DFT results

Within optB88-vdW//rev-vdW-DF2, the elementary step Al(CH3)3Cl* + * → Al(CH3)3* + Cl* on Ni2Al3(10-11) with Al termination (remark: this method puts whole depositions too far uphill) is found to have a reaction energy relative to isolated adsorbed species, without coadsorbate interactions of -0.26 eV.

Si2H6* → SiH3SiH2* + H* on Ni/Si-terminated NiSi(111) with 2.6 preadsorbed PF3 per nm² (1.16 nm² cell) was studied in RPBE//rev-vdW-DF2 (remark: not checked against measurements), where its reaction energy relative to isolated adsorbed species, without coadsorbate interactions equals -0.94 eV.

The reaction P=O + H2 → P(H)-OH of one molecule with one P=O bond in BPSG (Si28B6P4O75 model, Si:B:P = 14:3:2) (lowest found in a search over such bonds) was studied in r2SCAN on r2SCAN+rVV10 geometries (remark: the same calculation in r2SCAN+rVV10 missed its lab check on reaction energies; the glass is a bond-switching model), where its net reaction energy E_rxn (reference: molecule in vacuum and empty glass matrix, negative values favorable) equals 0.40 eV.

Within HSE06-D3(BJ)//r2SCAN+rVV10, the etch step (*O)(*Si)(*SiF)SiF + F2(g) → (*O)(*Si)SiF2 + *SiF2 (F2 breaking the Si-Si dimer bond; O inserted in one of its back bonds) on F-terminated Si(100)-(2×1) (one F per dimer atom) (1.18 nm² cell) (remark: not checked against measurements) is found to have a reaction energy from separated reactants to product of -8.62 eV.

Within RPBE//rev-vdW-DF2, the reaction Ta(CH3O)4(NH)* → Ta(CH3O)3(NH)* + CH3O* on N-terminated ε-TaN(10-11) (remark: this method puts whole depositions too far uphill) is found to have a reaction energy relative to isolated adsorbed species, without coadsorbate interactions of -1.26 eV.

The reaction CH3* + H* → CH4(g) (recombinative desorption) at two top atoms that face each other across a trough (In-CH3 and N-H) on otherwise clean (10-10)-oriented InN surface (1.61 nm² cell) was studied in HSE06-D3(BJ)//r2SCAN+rVV10 (remark: not checked against measurements), where its reaction energy including product desorption equals 1.31 eV, its reaction energy with products still adsorbed equals 1.02 eV and its desorption energy E_des (gaseous product) equals 0.29 eV.

Within optB88-vdW//rev-vdW-DF2, the reaction CNH2* → CNH* + H* on Al-terminated NiAl(100) (remark: not checked against measurements) is found to have a reaction energy relative to isolated adsorbed species, without coadsorbate interactions of -1.09 eV.

the elementary step Zr(CH3)* → Zr(CH2)* + H* on D0₂₃-type ZrAl3(110) with Al termination was studied in r2SCAN+rVV10//rev-vdW-DF2 (remark: this method puts whole depositions too far uphill), where its reaction energy relative to isolated adsorbed species, without coadsorbate interactions equals 0.15 eV.

Within optB88-vdW//rev-vdW-DF2, the reaction NH* + O* → OH* + N* on Hf/N-terminated HfN(100) (remark: not checked against measurements) is found to have a reaction energy relative to isolated adsorbed species, without coadsorbate interactions of 0.84 eV.

Within RPBE//rev-vdW-DF2, the reaction CH3OH* + F* → CH3O* + HF* on Pt(111) (remark: not checked against measurements) is found to have a reaction energy relative to isolated adsorbed species, without coadsorbate interactions of 0.11 eV.

Within RPBE//rev-vdW-DF2, the reaction Al(CH3)I2* → Al(CH3)I* + I* on Al/Cu-terminated η2-CuAl(001) (axes b < c < a) (remark: this method puts whole depositions too far uphill) is found to have a reaction energy relative to isolated adsorbed species, without coadsorbate interactions of 0.08 eV.

The reaction OH* + AcOH → OAc* + H2O (surface group's replacement) on hydroxylated (0001) slab of hexagonal La2O3 bearing 10.0 OH per square nanometer of surface (1.20 nm² cell) was studied in ωB97M-V//r2SCAN+rVV10 (remark: not checked against measurements; the product isn't quite the equation's), where its reaction energy ΔE, separated reactants → separated products equals -0.86 eV, its reaction energy excluding product desorption (separated reactants to adsorbed products) equals -1.16 eV and its desorption energy E_des (gaseous product) equals 0.30 eV.